crystal; symmetry; case; method; result
ZnSe; Cm; -; PBEsol; highest phonon frequency at q = 0 for the cell used in the calculation 226.9 cm^-1
PbSn3S4; Cmmm, orthorhombic; -; PET-OMat-S (machine-learned potential); highest phonon frequency at q = 0 for the cell used in the calculation 224.3 cm^-1
ZnTl2SnP4; I-42m, tetragonal; -; HSE06; highest phonon frequency at q = 0 for the cell used in the calculation 338.1 cm^-1
RbKNaF3; Imm2; -; r2SCAN; highest phonon frequency at q = 0 for the cell used in the calculation 344.6 cm^-1
BeMg3Te4; P-43m, cubic; -; r2SCAN; highest phonon frequency at q = 0 for the cell used in the calculation 391.3 cm^-1
Sc3TaO; Pm-3m, cubic; -; SevenNet-0 (machine-learned potential); highest phonon frequency at q = 0 for the cell used in the calculation 472.1 cm^-1
HfNb2Rh6Zn3; Immm; -; PET-OMat-S (machine-learned potential); highest phonon frequency at q = 0 for the cell used in the calculation 216.0 cm^-1
Hg6SeS5; P1, triclinic; -; rVV10; "highest phonon frequency at q = 0 for the cell used in the calculation 315.9 cm^-1; ΔH_mix relative to HgSe (P3221) and HgS (P3221) 3.197 meV/atom"
ScN; P42/mnm; -; r2SCAN; highest phonon frequency at q = 0 for the cell used in the calculation 668.9 cm^-1
alpha-WO3; P4/nmm, tetragonal; (100) plane strained biaxially by -3.6%, remaining dimensions unchanged; PBEsol; "highest phonon frequency at q = 0 for the cell used in the calculation 1130 cm^-1; strain energy per atom 48.93 meV/atom; mean in-plane stress σ∥ (positive = tensile) -17.57 GPa"
Rb2HOCl; P2_1/m, monoclinic; -; r2SCAN+D3(BJ)-ATM; highest phonon frequency at q = 0 for the cell used in the calculation 3774 cm^-1
CsNaLiLaI6; R3, rhombohedral; -; r2SCAN; "highest phonon frequency at q = 0 for the cell used in the calculation 177.3 cm^-1; ΔH_mix relative to CsNa2LaI6 (R3) and CsLi2LaI6 (R3) -1.237 meV/atom"
ordered Cd0.25Hg0.75S0.75Te0.25; Pmn2_1, orthorhombic; -; r2SCAN; "highest phonon frequency at q = 0 for the cell used in the calculation 272.1 cm^-1; ΔH_mix relative to Hg4S3Te (Pmn21) and Cd4S3Te (Pmn21) 2.938 meV/atom"
SrSnO3; Cmcm, orthorhombic; -; PBEsol; highest phonon frequency at q = 0 for the cell used in the calculation 654.2 cm^-1
Ba4CaBi2O2; P4/mmm, tetragonal; -; HSE06; "highest phonon frequency at q = 0 for the cell used in the calculation 412.1 cm^-1; ΔH_mix relative to Ba5Bi2O2 (P4/mmm) and Ca5Bi2O2 (P4/mmm) -15.93 meV/atom"
CsRbNaP; P6_3mc, hexagonal; -; r2SCAN; "highest phonon frequency at q = 0 for the cell used in the calculation 174.3 cm^-1; ΔH_mix relative to Rb2NaP (P63/mmc) and Cs2NaP (P63/mmc) 7.282 meV/atom"